Computed values

free-OH-terminated a-SiO2, reconstructed, then dosed with HF at 5.5 nm⁻², recoil ejection of OSiF2(OH) from the surface, T = 0 K, supercell area 1.45 nm², one trajectory following a 14.4 eV outward normal recoil of the whole OSiF2(OH) species, with its O atom 2.54 Å deeper than the topmost atom and 1 O–Si bond to the surface | r2SCAN molecular dynamics (remark: a learned potential made the glass) | force pulling the OSiF2(OH) back (at 134.36 fs): 0.19 eV/Å | force pulling the OSiF2(OH) back (at 166.43 fs): 0.45 eV/Å | force pulling the OSiF2(OH) back (at 203.07 fs): 0.16 eV/Å